Calculated properties

CaAg3Zn [I4mm] by r2SCAN => incompressibility 65 GPa
Ba2MgAu6Al [R-3m] by r2SCAN => wavelength at the reflectance minimum 580 nm, reflectivity at the dip 56 %
Ba2AlTiTe5 [Cmc21] by r2SCAN+rVV10 => heat of formation -1.32 eV atom⁻¹
BaSrRh4Sn2 [P-6m2] by r2SCAN => wavelength at the reflectance minimum 510 nm, reflectivity at the dip 45 %
La2NiGa3 [Cm] by r2SCAN => D(EF) 0.67 per eV per atom
La2O2Se [P-3m1] by r2SCAN => me* 1.00 m_e
CeIrH3 [Cmcm] by r2SCAN => average Ce Bader charge 1.76 e, average Ir Bader charge -0.63 e, average H Bader charge -0.38 e
TiFeGe [Pnma] by r2SCAN => magnetic moment at the Ti site -0.27 Bohr magnetons, magnetic moment at the Fe site 2.49 Bohr magnetons
CuInCr4Se8 [F-43m] by r2SCAN => magnetization M 0.86 Bohr magnetons per atom
NaAgPuSe3 [Cmcm] by r2SCAN+rVV10 => size of the spin moment per plutonium atom with spin-orbit interaction included 4.07 Bohr magnetons
LaCu2Au [Cmcm] by r2SCAN => imaginary part of the dielectric constant due to interband transitions at 0.5 eV 72, imaginary part of the dielectric constant due to interband transitions at 0.75 eV 50, imaginary part of the dielectric constant due to interband transitions at 1 eV 40, imaginary part of the dielectric constant due to interband transitions at 1.25 eV 31, imaginary part of the dielectric constant due to interband transitions at 1.5 eV 23, imaginary part of the dielectric constant due to interband transitions at 2 eV 14
YCu6Ga6 [Immm] by r2SCAN => Vzz at the Y nucleus -2.37 ×10²¹ V/m², η of the EFG at Y 0.14